Calculated properties

Crystal, Symmetry, System, Functional, Remark, Computed smallest direct gap [eV], expt.
ordered Ge0.5Si0.5O2, Cc, -, HSE06@PBE, -, 6.251, -
Ba2ZrPbO6, Fm-3m, -1% equibiaxial strain in (111), GGA-PBE, -, 1.964, -
InVC2, R3m, -, B3LYP, -, 2.213, -
ordered Au3Ga0.5Al0.5F6, R-3m, -, HSE06@PBE, -, 1.067, -
NaSbF6, Fm-3m, -, RPBE, -, 4.894, -
Si2P2O, Cmc2_1, -2% equibiaxial strain in (001), PBE+D4, -, 1.214, -
hexagonal Ge2Sb2Te5, P-3m1, +3.6% shear strain between [11-20] and [0001], revPBE, "doubtful: the k-points may have missed a band edge, or a crossing of bands", 0.257, "unstrained Ge2Sb2Te5 (hexagonal, P-3m1): optical gap 0.5 eV"
ordered PbHf0.5Ti0.5O3, I4mm, P = 7.5 GPa, r2SCAN+SOC, -, 2.824, -